Calculated properties

Compound  Symmetry  Case  Theory  Remark  Result
4H-SiC  P63mc  P on the C site complexed with Be on the Si site (P_C–Be_Si), ground-state structure at each charge state q  HSEsol  not checked against measurements  lowest principal elastic dipole moment at charge -1 and EF = Ev (positive sign: defect expands the lattice) 11.3 eV; intermediate principal value of the elastic dipole tensor (positive = expansive) for charge state -1, Fermi level at the VBM 12.2 eV; largest elastic dipole eigenvalue at charge -1, Fermi energy at the valence-band maximum (positive if the lattice expands) 16.3 eV
HfO2  Pca21  Si on Hf's site next to Sr on Hf's site, in its lowest form at each charge  HSE06  not checked against measurements  lowest principal elastic dipole moment at charge -2 and EF = Ev (positive sign: defect expands the lattice) -0.3 eV; intermediate principal value of the elastic dipole tensor (positive = expansive) for charge state -2, Fermi level at the VBM 19.4 eV; largest elastic dipole eigenvalue at charge -2, Fermi energy at the valence-band maximum (positive if the lattice expands) 26.9 eV
GaAs  -  O on the As site complexed with Ga on the As site (O_As–Ga_As), ground-state structure at each charge state q  DD-r²SCAN  -  lowest principal elastic dipole moment at charge -1 and EF = Ev (positive sign: defect expands the lattice) -9.4 eV; intermediate principal value of the elastic dipole tensor (positive = expansive) for charge state -1, Fermi level at the VBM -8.1 eV; largest elastic dipole eigenvalue at charge -1, Fermi energy at the valence-band maximum (positive if the lattice expands) 1.1 eV